First-principles data

Formula, Space group, System, Theory, Remark, Result
monoclinic F5H2K2MnO, "P2_1/m, #11", "neutral manganese self-interstitial (Mn_i), 44-atom host supercell", HSE, not the ground state, cell spin magnetic moment 23 μB; maximum spin magnetic moment on a single atom 4.340 μB
tetragonal Zr-Fe-Rh compound Zr3Fe2Rh, "P4/mmm, #123", "neutral rhodium vacancy (VRh), 24 atoms per supercell, pure elements as reference", GGA-PBEsol, -, formation enthalpy 2.17 eV
tetragonal ordered Hg0.2Zn0.8S, "I-4, #82", "neutral mercury-on-sulfur antisite defect (HgS) (next to 4 Zn), 30 atoms per supercell, pure elements as reference", WC, doubtful: it includes the strain energy of another functional's geometry, formation enthalpy 5.29 eV
monoclinic Ge4S5Sn2Te, "Pm, #6", -, GGA-PBEsol, -, mean Te–neighbor distance (3 nearest neighbors) 2.823 Å; mean S–neighbor distance (3 nearest neighbors) 2.493 Å
orthorhombic Ti-Pt compound Ti2Pt3, "Cmcm, #63", -, HSE, -, DOS near E_F (about ±0.2 eV) 0.430 states/eV per atom
cubic Cu3S4Sb, "P-43m, #215", "substitutional germanium on the antimony site (GeSb), 1/4 substitution", r²SCAN, -, DOS near E_F (about ±0.4 eV) 0.369 states/eV per atom
tetragonal BaAu3Si (barium gold silicide), "I4mm, #107", "(100) surface, 9.3 Å slab", r²SCAN, -, work function Φ 3.52 eV
SrRu2Ge2, I4/mmm, -, MACE-MPA-0 (machine-learned potential), -, cell volume per atom 20.1 Å^3/atom